Simulation summary

With PBE0-D3(BJ)//ωB97X-D3(BJ), we obtain for the gas-phase dissociative ionization e⁻ + Ge(CH2SiMe3)Cl3 → Ge(CH2SiMe3)Cl2 + Cl⁺ + 2 e⁻ (remark: not checked against measurements) an E_th (thermochemical, 0 K) of 16.91 eV.
With r2SCAN+rVV10, we obtain for anatase-phase TiO2 in which 1 Mg and 2 Ta replace Ti atoms in a cell of 8 formula units (energetically preferred among sampled configurations, mechanically free) (remark: this method missed its lab check; these methods wrongly put other TiO2 phases below rutile) a relative phase energy E − E(rutile) of 17.4 meV per formula unit.
With r2SCAN, we obtain for Sc2Ir (Fd-3m) a cell length a of 12.271 Å.
With r2SCAN, we obtain for ruthenium-site cobalt (Co_Ru) in cubic TiRu (No. 221) a QTAIM atomic charge q(Co) of -0.83 e, a μ(Co) of 1.51 Bohr magnetons, a defect relaxation volume of -1.5 Å³, a shortest cobalt-titanium distance of 2.64 Å and a shortest cobalt-ruthenium distance of 3.06 Å.
With rev-vdW-DF2, we obtain for Zn(acac) adsorbed on Cu(111) (acac: acetylacetonate) a net Bader charge of the adsorbate of 0.04 e, a ΔWF on adsorption, 0.9 nm² per adsorbate of -1.22 eV and a highest harmonic vibrational frequency of the adsorbate of 3108 cm⁻¹.
With HSE06, we obtain for Ag substituting for Mo in free-standing monolayer 2H-MoS2 (remark: such values missed their lab check) a (-/2-) charge transition level above the VBM of 2.51 eV, a (-/2-) charge transition level below the CBM of -0.29 eV and a (-1/-2) charge transition level relative to the vacuum level of -3.86 eV.
Calculations on hexagonal Mo3TlTe3 (No. 176) (crystal structure from r2SCAN) with HSE06 (remark: without dispersion, so weakly bound layers or chains may lie too far apart; its Fermi surface is small, so slight doping could change this greatly; this method found a gap on its coarse mesh, which may be false) yield an a-axis ρ₀λ figure of merit in the constant-mean-free-path approximation of 11000 ×10⁻¹⁶ Ω m², a (ρ₀λ)_c, constant mean free path of 52.9 ×10⁻¹⁶ Ω m² and a ρλ product (constant mean free path, from the direction-averaged conductivity) of 157 ×10⁻¹⁶ Ω m².
Calculations on the reaction O-H* + Hf(OtBu)4 → O-Hf(OtBu)3* + tBuOH (Hf(OtBu)4 = tetrakis(tert-butoxo)hafnium) at a full inhibitor layer of bis(dimethylamino)dimethylsilane (bound by SiMe2(NMe2)2 + H* → SiC4H12N* + C2H7N; 1.7 per nm²), less one molecule per cell, on non-crystalline HfO2 with 6.7 surface OH groups per square nanometer (lateral cell area 1.19 nm², under 10 Pa of gas) with transition-state theory on rev-vdW-DF2//r2SCAN+rVV10 (remark: not checked against measurements; crowded by its periodic images; one patch of a glass that a learned potential made; with estimated vibrations) yield a log10(r_net / s⁻¹) per site at 150 °C, competing reactions neglected of -0.1, a log10(r_net / s⁻¹) per site at 250 °C, competing reactions neglected of -1.5 and a log10(r_net / s⁻¹) per site at 350 °C, competing reactions neglected of -2.5.
With r2SCAN+rVV10, we obtain for V_Se defect in a suspended 1T-SnSe2 monolayer (remark: not checked against measurements) a formation energy for q = 0 with μ_Se = E(bulk Se) of 1.59 eV, a neutral defect formation energy (Sn-rich) of 1.03 eV and a neutral defect formation energy (Se-rich) of 1.59 eV.
With r2SCAN + T-matrix and Boltzmann transport, we obtain for gallium-site aluminum (Al_Ga) in wurtzite gallium nitride (neutral charge state, isotropic average) (remark: this method missed its lab check) a threshold defect concentration (10% decrease in lattice thermal conductivity κ_lat, 300 K) of 1.9e+19 cm⁻³ and a threshold defect concentration (50% decrease in lattice thermal conductivity κ_lat, 300 K) of 4.5e+20 cm⁻³.
Calculations on an O atom (bonded to 1 In, 1 Ga and 1 Zn; 3.45 Å from the defect) at interstitial H (charge -1; as a hydroxyl; nearest metals Zn at 2.5 Å, Zn at 2.6 Å, In at 2.7 Å, In at 2.8 Å and Zn at 2.9 Å) in a-In–Ga–Zn–O with cation ratio In:Ga:Zn = 1:1:4 with LAK on r2SCAN geometries (remark: such values missed their lab check; a learned potential made the glass; it may ionize in a larger cell; metals trap two of the electrons, and in HSE06 such forms are almost never as stable as charge +1) yield a ¹⁷O NMR quadrupolar coupling parameter C_Q of -3.77 MHz.
Calculations on an In atom (neighbours O at 2.05, 2.10, 2.13, 2.18 and 2.28 Å; nearest metal Zn at 3.01 Å; 4.69 Å from the defect) at an O vacancy (charge +1; the missing O was bonded to 3 In and 1 Zn; nearest metals Zn at 1.8 Å, In at 2.2 Å, In at 2.4 Å, In at 2.5 Å and Zn at 3.0 Å) in InGaZnO4 in the amorphous phase with HSE06 on r2SCAN geometries (remark: not checked against measurements; a learned potential made the glass; this method's Ga and In couplings were 30 to 70% too small in two measured radicals; the isotropic part lacks core polarization; this form is never the stable one in HSE06) yield an isotropic hyperfine constant A_iso of ¹¹⁵In of 58.8 MHz, a smallest-magnitude principal value of the ¹¹⁵In hyperfine tensor of 56.9 MHz, an A_mid(¹¹⁵In) (hyperfine principal value of intermediate magnitude) of 57.2 MHz and a ¹¹⁵In A-tensor principal value (largest by absolute value) of 62.3 MHz.
With r2SCAN+rVV10//rev-vdW-DF2, we obtain for the reaction Me-amd* → CH3NC(CH3)NCH2* + H* on Ru(10-15) (Me-amd: N,N'-dimethylacetamidinate) (remark: not checked against measurements) a Δ_rE for separately adsorbed species of -0.19 eV.
Calculations on the aqueous oxidation of the Si-Si bond of Si(OSiH3)3-SiH3 (a cluster model of silicon under its native oxide) by H2O2 (3 additional explicit water molecules, 1 M etchant, stepwise oxidation, alternative to the lowest pathway found) with PBE0-D3(BJ)/SMD//B3LYP-D4 (remark: this method missed its lab check) yield a Gibbs energy of activation at 25 °C taken as the largest increase from the reactants or any preceding minimum of 106.4 kJ/mol.
With r2SCAN + transition-state theory, we obtain for V_O in a-In-Ga-Zn-O (In:Ga:Zn = 2:1:2) (site-averaged) (remark: a learned potential made the glass; not checked against measurements) a log10 of the vacancy hop rate (s⁻¹), lowest-barrier hop, charge state +2, 100 °C of 5.1, a log10 of the vacancy hop rate (s⁻¹), lowest-barrier hop, charge state +2, 250 °C of 7.4 and a log10 of the vacancy hop rate (s⁻¹), lowest-barrier hop, charge state +2, 400 °C of 8.7.
With optB88-vdW//rev-vdW-DF2, we obtain for CH3CO adsorbed on Ir(111) with a precoverage of 7.8 CO nm⁻² (lateral cell area: 1.03 nm²) (remark: the same calculation in rev-vdW-DF2 missed its lab check on clean surfaces; the layer rearranges into a higher form than its reference, and a lower one may exist) a ΔE_f (vs. CH4(g), H2O(g), H2(g)) of 1.65 eV and a ΔE_ads relative to the clean surface (positive = weaker adsorption) of 0.42 eV.
Calculations on wurtzite GaN doped with Ti (18.8% of cation sites), charge-compensated by cation vacancies (6.25% of cation sites) (zero stress, single Ga36Ti9N48 SQS, homogeneous polarization switching via the nonpolar h-BN-like phase) with r2SCAN+rVV10 (remark: this method missed its lab check; real films switch at far lower fields) yield an intrinsic coercive field for forward switching, from the steepest slope of the energy path of 29.0 MV/cm and a homogeneous-switching coercive field from the path's steepest slope, backward of 18.0 MV/cm.
With r2SCAN, we obtain for an interstitial phosphorus atom (P_i) in A-lanthanum oxide (remark: this charge state isn't settled) a nearest-neighbour distance d_NN of P (neighbour: O), charge +5 of 1.53 Å, a nearest-neighbour distance d_NN of P (neighbour: O), charge +3 of 1.60 Å and a nearest-neighbour distance d_NN of P (neighbour: O), charge -1 of 1.68 Å.
Calculations on the first transition state in the aqueous cleavage of the Si-O bond of Si(OSiH3)(OH)2-OSiH3 (a cluster model of SiO2) by HF2⁻ with NH4⁺ (3 further explicit waters, etchant at 1 mol/L, its parts already together, associative path; at this point: Si-F forms) with B3LYP-D4/C-PCM yield a Si–O distance to the leaving group of 1.632 Å, an imaginary frequency (absolute value) of 142 cm⁻¹, a d(Si–F) of the forming bond of 2.291 Å and a ∠(incoming group···central atom–leaving group) of 82 °.
With PBEsol, we obtain for the band of the bend of GeH bonded to three Ge (mixed with the wag of AsH2 bonded to Ge; 5 modes per cell) at the reacting site after the step AsH3(g) → AsH2* + H* (at two bonded surface atoms (bare Ge and bare Ge)) on Ge(110) surface with all other sites capped by H (A_cell = 1.4 nm²) (remark: not checked against measurements; the product may have lower forms) an absolute IR intensity A per cell (E-field perpendicular to the surface) of 6.5 km/mol.
With ωB97M-V//ωB97X-D3(BJ), we obtain for the gas-phase fragmentation of RuI(CO)2⁺ to I⁺ and neutral Ru(CO)2 (remark: not checked against measurements; includes a large, rough spin-orbit shift) a D(0 K) of 4.79 eV.
With HSE06, we obtain for tetragonal HfO2 in P42/nmc with Sc at 6.25% of the cation sites, compensating O vacancies at 1.56% and non-compensating O vacancies at 1.56% of the O sites (zero external stress, random alloy modelled by one Hf30Sc2O62 SQS) (remark: not checked against measurements; the tetragonal cell is distorted, and is tetragonal only on average) a calculated energy band gap (counting any defect levels) of 2.27 eV.
With HSE06, we obtain for an O vacancy (charge +1; the missing O was bonded to 3 Ga; nearest metals Ga at 1.7 Å, Ga at 2.0 Å, Ga at 2.1 Å, Ga at 2.8 Å and Ga at 3.4 Å) in a-In–Ga–Zn–O with cation ratio In:Ga:Zn = 1:4:1 (remark: not checked against measurements; a learned potential made the glass) an E(q) − [E(q+1) + E(q−1)]/2 (positive means charge state q is never stable) of 0.19 eV.
With ωB97X-D3(BJ), we obtain for gaseous IrFCl3⁻ (triplet, anion of: trichlorofluoroiridium) a zero point energy (ZPE) of 0.150 eV, a lowest harmonic vibrational wavenumber of 35 cm⁻¹ and a maximum harmonic vibrational wavenumber of 591 cm⁻¹.
With a collision-limit estimate on ωB97M(2)//PBE0-D3(BJ), we obtain for the gas-phase reaction HfCl3(NC4H8) → HfCl3 + NC4H8 (NC4H8: pyrrolidino) (remark: not checked against measurements) an upper bound on log10(k∞/s⁻¹) at 200 °C of -26.0, an upper bound on log10(k∞/s⁻¹) at 300 °C of -18.1 and an upper bound on log10(k∞/s⁻¹) at 400 °C of -12.6.
With r2SCAN+rVV10, we obtain for polar orthorhombic (Pca21) ZrO2 with Ca on 3.12% of the cation sites and compensating vacancies on 1.56% of the O sites (film orientation (001), biaxial strain -1%, one Zr31CaO63 SQS, switching path: uniform, via Pbcm, oxygen through the cation planes) an anion switching displacement relative to the cations (mean) of 0.697 Å and an anion effective charge Z_eff averaged over its displacement of -1.97 e.
With r2SCAN+rVV10 on rescaled r2SCAN geometries, we obtain for one Cl atom captured by the Ni monovacancy in cubic trinickel aluminide (Ni3Al) (No. 221) (4 Ni and 4 Al around the chlorine atom) (remark: not checked against measurements; run without spin, though r2SCAN would give the crystal moments; the small cell strains the interstitial, raising its energy) a ZPE-uncorrected E_bind(Cl_i–vacancy) with attraction taken as positive of 3.67 eV and an energy released when the vacancy captures an interstitial Cl atom (positive if exothermic, with r²SCAN zero-point correction) of 3.69 eV.
Calculations on the second intermediate in the aqueous cleavage of the Si-O bond of Si(OH)3-OZr(OH)3 (a cluster model of a silicate of Zr) by OH⁻ (3 further explicit waters, etchant at 1 mol/L, associative path; at this point: adduct) with B3LYP-D4/C-PCM yield a Si–O distance to the leaving group of 1.860 Å.
With HSE06 (partly with r2SCAN force constants) + T-matrix and Boltzmann transport, we obtain for interstitial Fe in C (Fd-3m) (charge -2, no free-carrier scattering) (remark: the same calculation in r2SCAN missed its lab check on dopants that give free carriers; rough, as it's largely extrapolated to long waves; from a small supercell, whose images affect the defect strongly) a lattice part of the thermal conductivity at 300 K with 1 × 10²¹ defects per cm³ of 154 W/mK.
With RPBE on rescaled r2SCAN geometries, we obtain for the Ti_Mo + H_i defect complex in cubic molybdenum (Mo) (No. 229) (108-site cell, d_pair = 1.83 Å, 2 host neighbors in common, CN(H–Mo) = 3) (remark: not checked against measurements) a binding energy E_b (positive values indicate an attractive interaction) of 0.212 eV.
With r2SCAN-D4//ωB97X-D3(BJ), we obtain for gaseous SiF2(NH3) (name: amminedifluorosilicon) (remark: not checked against measurements; the ion is at best metastable; a dipole-bound anion wouldn't show in this basis) an electron affinity (adiabatic, anion in loosely held pieces) of 0.04 eV.
With DD-PBE0 on HSE06 geometries, we obtain for Cr on Si's site in 4H-SiC (P63mc) (4H polytype, charge +1, spin 1/2, on the hexagonal site of Si, about C1 symmetry, nucleus: Si with 4 C at 1.87 to 1.91 Å, 3.1 Å from the atom with the most spin, the lower in isotropic coupling's size of 2 such) (remark: the isotropic part lacks core polarization) a Si-29 contact hyperfine constant of -11.1 MHz and an axial component b of the ²⁹Si hyperfine tensor (A∥ = a + 2b) of -1.04 MHz.